DFT results

- scandium zirconate (Sc₄Zr₃O₁₂) [P-1, triclinic]: HSE06 hybrid DFT lattice contribution to the a-axis thermal conductivity at 300 K (HSE06 + BTE) 3.24 W/m-K, HSE06-BTE κl ∥ b at 300 K 3.52 W/m-K, lattice thermal conductivity along the c axis at 300 K (BTE, HSE06) 3.35 W/m-K, Λ at κ_cum/κL = 0.5 (HSE06 phonon BTE, 300 K) 39.4 nm, average isotopically pure lattice thermal conductivity at 300 K (BTE, HSE06) 3.45 W/m-K, proportion of heat-carrying phonon scattering due to 4-phonon interactions at 300 K (Peierls-Boltzmann equation, HSE06 hybrid functional) 15.0 %
- Cs3KHf2O6 [P21/m]: HSE06 hybrid DFT lattice contribution to the a-axis thermal conductivity at 300 K (HSE06 + BTE) 0.47 W/m-K, HSE06-BTE κl ∥ b at 300 K 1.44 W/m-K, lattice thermal conductivity along the c axis at 300 K (BTE, HSE06) 0.43 W/m-K, Λ at κ_cum/κL = 0.5 (HSE06 phonon BTE, 300 K) 1.5 nm, average isotopically pure lattice thermal conductivity at 300 K (BTE, HSE06) 0.79 W/m-K, proportion of heat-carrying phonon scattering due to 4-phonon interactions at 300 K (Peierls-Boltzmann equation, HSE06 hybrid functional) 24.0 %
- wurtsalt ZnZrN₂: HSE06 hybrid DFT lattice contribution to the a-axis thermal conductivity at 300 K (HSE06 + BTE) 9.47 W/m-K, HSE06-BTE κl ∥ b at 300 K 9.47 W/m-K, lattice thermal conductivity along the c axis at 300 K (BTE, HSE06) 8.87 W/m-K, Λ at κ_cum/κL = 0.5 (HSE06 phonon BTE, 300 K) 23.1 nm, average isotopically pure lattice thermal conductivity at 300 K (BTE, HSE06) 9.49 W/m-K, proportion of heat-carrying phonon scattering due to 4-phonon interactions at 300 K (Peierls-Boltzmann equation, HSE06 hybrid functional) 9.0 %
- ordered Mg₀.₅Hg₀.₅S [P-4m2, tetragonal]: HSE06 hybrid DFT lattice contribution to the a-axis thermal conductivity at 300 K (HSE06 + BTE) 4.15 W/m-K, HSE06-BTE κl ∥ b at 300 K 4.15 W/m-K, lattice thermal conductivity along the c axis at 300 K (BTE, HSE06) 2.26 W/m-K, Λ at κ_cum/κL = 0.5 (HSE06 phonon BTE, 300 K) 13.6 nm, average isotopically pure lattice thermal conductivity at 300 K (BTE, HSE06) 3.57 W/m-K, proportion of heat-carrying phonon scattering due to 4-phonon interactions at 300 K (Peierls-Boltzmann equation, HSE06 hybrid functional) 26.1 %
- Be₂GeSiN₄ [P2₁, monoclinic]: HSE06 hybrid DFT lattice contribution to the a-axis thermal conductivity at 300 K (HSE06 + BTE) 71.47 W/m-K, HSE06-BTE κl ∥ b at 300 K 78.16 W/m-K, lattice thermal conductivity along the c axis at 300 K (BTE, HSE06) 69.28 W/m-K, Λ at κ_cum/κL = 0.5 (HSE06 phonon BTE, 300 K) 297.3 nm, average isotopically pure lattice thermal conductivity at 300 K (BTE, HSE06) 83.13 W/m-K, proportion of heat-carrying phonon scattering due to 4-phonon interactions at 300 K (Peierls-Boltzmann equation, HSE06 hybrid functional) 1.1 %
- LiCaN [Pnma]: HSE06 hybrid DFT lattice contribution to the a-axis thermal conductivity at 300 K (HSE06 + BTE) 8.41 W/m-K, HSE06-BTE κl ∥ b at 300 K 12.24 W/m-K, lattice thermal conductivity along the c axis at 300 K (BTE, HSE06) 6.84 W/m-K, Λ at κ_cum/κL = 0.5 (HSE06 phonon BTE, 300 K) 25.1 nm, average isotopically pure lattice thermal conductivity at 300 K (BTE, HSE06) 9.33 W/m-K, proportion of heat-carrying phonon scattering due to 4-phonon interactions at 300 K (Peierls-Boltzmann equation, HSE06 hybrid functional) 3.6 %
- ordered In₀.₂₅Al₀.₇₅As [P-43m, cubic]: HSE06 hybrid DFT lattice contribution to the a-axis thermal conductivity at 300 K (HSE06 + BTE) 31.31 W/m-K, HSE06-BTE κl ∥ b at 300 K 31.31 W/m-K, lattice thermal conductivity along the c axis at 300 K (BTE, HSE06) 31.31 W/m-K, Λ at κ_cum/κL = 0.5 (HSE06 phonon BTE, 300 K) 290.6 nm, average isotopically pure lattice thermal conductivity at 300 K (BTE, HSE06) 31.40 W/m-K, proportion of heat-carrying phonon scattering due to 4-phonon interactions at 300 K (Peierls-Boltzmann equation, HSE06 hybrid functional) 12.0 %
- cubic strontium germanate: HSE06 hybrid DFT lattice contribution to the a-axis thermal conductivity at 300 K (HSE06 + BTE) 8.69 W/m-K, HSE06-BTE κl ∥ b at 300 K 8.69 W/m-K, lattice thermal conductivity along the c axis at 300 K (BTE, HSE06) 8.69 W/m-K, Λ at κ_cum/κL = 0.5 (HSE06 phonon BTE, 300 K) 5.1 nm, average isotopically pure lattice thermal conductivity at 300 K (BTE, HSE06) 8.76 W/m-K, proportion of heat-carrying phonon scattering due to 4-phonon interactions at 300 K (Peierls-Boltzmann equation, HSE06 hybrid functional) 11.9 %